Computed values

With DFT-r2SCAN, we obtain for iodine incorporated on the selenium sublattice in NaAlSe2 (C2/c) (1 of 16 replaced) a total magnetic moment per cell of 0.999 μB and a largest on-site spin moment of 0.207 μB.
Calculations on AlB2NSb2 (Cm) with DFT-r2SCAN yield an atomic volume of 15.8 Å3/atom.
Calculations on rhenium incorporated on the palladium sublattice in L12 PdCu3 (Pm-3m) (1 of 8 replaced) with r2SCAN+D3(BJ)-ATM yield an average DOS within approximately ±0.4 eV of the Fermi level of 0.464 states/eV per atom.
With DFT-r2SCAN, we obtain for a thin film exposing the (001) face of VCuAl (roughly 8 angstroms thick) a workfunction of 4.48 eV.
With DFT-r2SCAN, we obtain for the (10-10) surface of Ta2NbC3 (P-3m1) (8.2 Å film) a surface energy per unit area of 3.31 J/m2.
With PET-OMAD-S (machine-learned potential), we obtain for the (100) face of BeCd3S4 (I-42m) (5.6 Å slab) a surface energy per unit area of 1.09 J/m2.
With DFT (LDA), we obtain for the (11-20) face of MgZn3S3Se (P3m1) (5.8 Å slab) a conduction band minimum below the vacuum level of 3.85 eV.
With DFT-HSE06, we obtain for a neutral Ta vacancy (site 1 of 2) in NaBa2Ta3O9 (P-3m1) (30-atom cell) an average DOS within approximately ±0.4 eV of the Fermi level of 0.330 states/eV per atom.